## BAs (space group F-43m), (111) surface, 19.3 Å slab, relaxed in the 1×1 cell, cut between atomic planes 2.07 Å apart, with B outermost on one side and As on the other, on the side cut with As outermost, for the outermost As atom
r2SCAN results
remark: may depend on the slab's thickness
outward displacement from the ideal bulk position: -0.07 Å
lateral displacement relative to the bulk-terminated position: 0.00 Å
Bader charge: -0.18 e
minimum As-B distance: 2.044 Å
magnetic moment on the atom: 0.02 μB

## CuAl2 (space group I4/mcm), (110) surface, C16 structure, 16.9 Å slab, relaxed in the 1×1 cell, cut between atomic planes 1.35 Å apart, with 1 Al per cell outermost on one side and 2 Al per cell on the other, on the side cut with 1 Al per cell outermost, for the Al atom 1.21 Å below the outermost atom
r2SCAN results
outward displacement from the ideal bulk position: -0.03 Å
lateral displacement relative to the bulk-terminated position: 0.00 Å
Bader charge: 1.12 e
minimum Al-Cu distance: 2.542 Å

## W (space group Im-3m), [010]-oriented step edge on the (100) face, unreconstructed, one layer high, from the vicinal (901) surface with terraces 14.2 Å wide, mean over the W atoms with 9 neighbours within 3.28 Å
PBEsol results
outward displacement from the bulk position normal to the vicinal surface: -0.16 Å
mean bond-length relaxation (d − d_bulk)/d_bulk: -2.1 %
occupied d-band center relative to the Fermi level: -2.05 eV

## AlSb (space group F-43m), (110) surface, 19.7 Å slab, relaxed in the 1×1 cell, cut between atomic planes 2.18 Å apart, with Al and Sb outermost on both sides, for the outermost Sb atom
r2SCAN results
outward displacement from the ideal bulk position: 0.25 Å
lateral displacement relative to the bulk-terminated position: 0.19 Å
Bader charge: -1.50 e
minimum Sb-Al distance: 2.645 Å

## TiSi (space group Pnma), (101)-oriented surface, FeB-type structure, axes b < c < a, 15.8 Å slab, relaxed in the 1×1 cell, cut between atomic planes 0.38 Å apart, with Ti outermost on both sides, for the Si atom 2.31 Å below the outermost atom
r2SCAN results
remark: r2SCAN probably overstates the clean faces' magnetism
outward displacement from the ideal bulk position: 0.03 Å
lateral displacement relative to the bulk-terminated position: 0.21 Å
Bader charge: -1.64 e
minimum Si-Si distance: 2.315 Å